Calculated properties

tetragonal cesium iridium oxide Cs$_3$IrO$_4$ [I4/mmm] / HSE06 hybrid DFT / calculated energy separation between the highest filled and lowest empty states 1.615 eV / maximum site-projected spin moment 0.807 μB
In2BAs3 [P3m1], Fe substituting for In (site 4 of 4), 1 in 16 / AM05 (remark: doubtful: the moment doesn't fit the electron count, so bands are partly filled on this k-mesh) / calculated energy separation between the highest filled and lowest empty states 0.000 eV
tetradymite-type Sb$_2$SeTe$_2$, Cl$_{Te}$ defect, 1 out of 14 / rVV10 / calculated energy separation between the highest filled and lowest empty states 0.000 eV
orthorhombic ZnGeN$_2$, vanadium on the germanium site, 1 out of 8 / optB86b-vdW+U+SOC / calculated energy separation between the highest filled and lowest empty states 1.387 eV
tungstenite (WS$_2$) [P6$_3$/mmc], Mn$_{W}$ defect, 1 out of 8 / rVV10 / calculated energy separation between the highest filled and lowest empty states 0.000 eV
InGa2Al3P6 [P3m1], neutral P vacancy (next to 3 Al and 1 Ga), 48-atom cell / HSE06 hybrid DFT / calculated energy separation between the highest filled and lowest empty states 0.000 eV
trigonal thallium chromium osmium oxide TlCrOsO$_6$ [P312], Tl$_{i}^{×}$ defect, 27-atom supercell / HSE06 hybrid DFT (remark: doubtful: the moment doesn't fit the electron count, so bands are partly filled on this k-mesh) / calculated energy separation between the highest filled and lowest empty states 0.000 eV / net magnetic moment of the simulation cell (spin only) 11.25 μB / maximum site-projected spin moment 2.646 μB
trigonal InAl$_5$PAs$_5$ [P3m1], Sn$_{In}$ defect, 1 out of 4 / r2SCANh / calculated energy separation between the highest filled and lowest empty states 0.000 eV
Pb2SeTe [C2/m], neutral Se-on-Pb antisite (site 1 of 2), 36-atom cell / DFT-LDA / calculated energy separation between the highest filled and lowest empty states 0.000 eV
monoclinic Lu$_2$Ge$_2$O$_7$ [C2/m], Vac$_{Ge}^{×}$ defect, 33-atom supercell / HISS / calculated energy separation between the highest filled and lowest empty states 4.255 eV / net magnetic moment of the simulation cell (spin only) 4 μB / maximum site-projected spin moment 0.901 μB
tetragonal Ga$_2$Se$_2$Te [I4$_1$md], Pt$_{Ga}$ defect, 1 out of 16 / GGA-PBEsol / calculated energy separation between the highest filled and lowest empty states 0.235 eV
trigonal SbSe [P$\bar{3}$m1], Cl$_{Se}$ defect (site 3 of 3), 1 out of 24 / HSE06+D3(BJ) / calculated energy separation between the highest filled and lowest empty states 0.000 eV
rhombohedral Al$_6$C$_3$N$_2$ [R$\bar{3}$m] / vdW-DF / calculated energy separation between the highest filled and lowest empty states 0.000 eV
chalcopyrite AgAlS$_2$, Ge$_{S}$ defect, 1 out of 16 / DD-RSH-CAM / calculated energy separation between the highest filled and lowest empty states 1.576 eV
rhombohedral In$_3$AlAs$_2$Sb$_2$ [R3m], Mg$_{In}$ defect (next to 4 Sb), with 16.7% magnesium / HSE06 hybrid DFT / calculated energy separation between the highest filled and lowest empty states 0.000 eV
rhombohedral yttrium scandium oxide YScO$_2$ [R$\bar{3}$m], O$_{i}^{×}$ defect, 28-atom supercell / GGA-PBEsol / calculated energy separation between the highest filled and lowest empty states 0.000 eV
monoclinic OsClBr$_3$ [Cc], Fe$_{Os}$ defect, 1 out of 6 / rVV10 / calculated energy separation between the highest filled and lowest empty states 0.000 eV
CsRbLa2O4 [P-6m2], neutral Cs vacancy, 32-atom cell / DD-r2SCANH / calculated energy separation between the highest filled and lowest empty states 0.000 eV / net magnetic moment of the simulation cell (spin only) 1 μB / maximum site-projected spin moment 0.085 μB
tetragonal strontium tin oxide Sr$_2$SnO$_4$ [P4$_2$/ncm], Ir$_{Sn}$ defect, 1 out of 4 / optB88-vdW / calculated energy separation between the highest filled and lowest empty states 0.000 eV
orthorhombic InGa$_5$As$_3$Sb$_3$ [Pmm2], Vac$_{Sb}^{×}$ defect (site 1 of 3), 24-atom supercell / HSE06 hybrid DFT / calculated energy separation between the highest filled and lowest empty states 0.000 eV
wurtzite InAs [P6$_3$mc], Pd$_{In}$ defect, with 25% palladium / HSE06 hybrid DFT / calculated energy separation between the highest filled and lowest empty states 0.000 eV
Sr$_2$SeBr$_2$, S$_{Br}$ defect in a sheet, 1 out of 14 / HSE03 / calculated energy separation between the highest filled and lowest empty states 1.334 eV / net magnetic moment of the simulation cell (spin only) 1 μB
monoclinic yttrium ruthenium germanide Y$_2$Ru$_3$Ge$_5$ [C2/c], In$_{Ge}$ defect (4-fold site), 1 out of 20 / r2SCAN meta-GGA / calculated energy separation between the highest filled and lowest empty states 0.000 eV
trigonal In$_4$Ga$_2$AsSb$_5$ [P3m1], Hg$_{In}$ defect (site 2 of 4), 1 out of 12 / DFT-LDA / calculated energy separation between the highest filled and lowest empty states 0.000 eV
monoclinic tin germanide SnGe$_5$ [Cm] / HSE06 hybrid DFT (remark: doubtful) / calculated energy separation between the highest filled and lowest empty states 0.134 eV
tetragonal barium titanium nickel phosphide BaTiNiP$_2$ [I$\bar{4}$m2], Ni$_{P}^{×}$ defect, 25-atom supercell / GGA-PBEsol / calculated energy separation between the highest filled and lowest empty states 0.000 eV
monoclinic lead cadmium tin selenide PbCdSn$_2$Se$_4$ [P2/m] / GGA-PBEsol / calculated energy separation between the highest filled and lowest empty states 0.000 eV
PtSSe [C2/m] / rev-vdW-DF2 / calculated energy separation between the highest filled and lowest empty states 0.129 eV
monoclinic Ga$_5$BAs$_6$ [Cm], Vac$_{Ga}^{×}$ defect (site 4 of 5), 72-atom supercell / GGA-PBEsol / calculated energy separation between the highest filled and lowest empty states 0.000 eV
trigonal Ga$_5$Al$_3$N$_7$P [P3m1], In$_{Ga}$ defect (site 3 of 5), 1 out of 15 / GGA-PBEsol / calculated energy separation between the highest filled and lowest empty states 0.000 eV
K2YSbS4 [P2/m], neutral Cu interstitial, 32-atom cell / DD-r2SCANH / calculated energy separation between the highest filled and lowest empty states 1.391 eV / net magnetic moment of the simulation cell (spin only) 1 μB / maximum site-projected spin moment 0.215 μB
trigonal Bi$_2$SbSe$_3$ [P$\bar{3}$m1], Vac$_{Sb}^{×}$ defect, 36-atom supercell / r2SCAN+D4 / calculated energy separation between the highest filled and lowest empty states 0.000 eV